Calculated properties

triclinic C24H36F3NO2 (P1) / r²SCAN+rVV10 / effective mass of electrons: 9.20 m0
orthorhombic Sr4AsNTe (Cmcm) / r²SCAN+rVV10 / effective mass of electrons: 0.35 m0
CoReF6 (R-3) / r²SCAN+U / effective mass of electrons: 10.00 m0
triclinic sodium mercury chloride NaHg2Cl5 (P1) / r²SCAN+rVV10 / effective mass of electrons: 0.57 m0
tetragonal Ba2ICl3 (P-4m2) / r²SCAN+rVV10 / effective mass of electrons: 0.98 m0
orthorhombic yttrium oxyfluoride (Pnma) / DFT-r2SCAN / effective mass of electrons: 0.57 m0
C10H6F2N4 (P-1) / r²SCAN+rVV10 / effective mass of electrons: 6.30 m0
MnFe3S4 (P-43m) / DFT-r2SCAN / effective mass of electrons: 4.00 m0
C6H6N4O2 (P-1) / r²SCAN+rVV10 / effective mass of electrons: 3.20 m0
orthorhombic zirconium molybdate phosphate (Pbcn) / DFT-r2SCAN / effective mass of electrons: 3.50 m0
KCa3SbO6 (R-3c) / DFT-r2SCAN / effective mass of electrons: 0.44 m0
monoclinic lithium orthotantalate (P2/c) / DFT-r2SCAN / effective mass of electrons: 1.60 m0